First-principles data

* c-Si, point defect B(Si), most stable configuration of each charge state: DD-r2SCAN isotropic elastic dipole in charge state -1 with the Fermi level at the VBM (positive for lattice expansion) -11.1 eV
* rock salt MgO, point defect Ga(Mg), most stable configuration of each charge state: r²SCAN (remark: not checked against measurements) isotropic elastic dipole in charge state -1 with the Fermi level at the VBM (positive for lattice expansion) 14.9 eV
* B2 NiAl in Pm-3m, Ti on Ni's site: r²SCAN (remark: not checked against measurements) triply degenerate eigenvalue of the elastic dipole tensor (> 0 for dilatation of the crystal) 10.6 eV
* zinc blende Si0.5Ge0.5, point defect C(Si), ordered alloy, ground-state structure in each charge state: DD-r2SCAN (remark: the same atoms are lower as another defect; not checked against measurements) triply degenerate eigenvalue of the elastic dipole tensor (q = 0, > 0 for dilatation of the crystal) -12.0 eV